First-principles data

crystal, space group, system, method, calculated minimum direct band gap [eV]
ScBiS₃, "R3c, no. 161", -2% biaxial strain in the (0001) plane, DFT-LDA, 1.401